crystal, space group, functional, band center of the strongest IR absorption [cm^-1], integrated molar absorption coefficient of the strongest IR band [km/mol], total infrared intensity [km/mol], highest polar LO phonon frequency [cm^-1]
Sr6BiAl(BO3)6, R-3, r²SCAN, 1201, 6101, 24669, 1354
BaAgInF6, P312, r²SCAN, 433, 513, 1817, 484
AgAlSi3O8, P-1, r²SCAN, 977, 1446, 9391, 1220
melilite-type Sr2ZnGe2OS6, -, r²SCAN, 686, 1022, 4473, 703
orthorhombic antiperovskite Sr3SiO, -, r²SCAN+rVV10 and r²SCAN, 144, 628, 3842, 374
HoAl3(BO3)4, R32, r²SCAN, 1264, 5217, 17761, 1468
mercury cadmium telluride (HgCd7Te8), F-43m, r²SCAN+rVV10 and r²SCAN, 142, 1162, 1996, 164
Sr2Zn2O2TeSe, P3m1, r²SCAN, 309, 1348, 3255, 594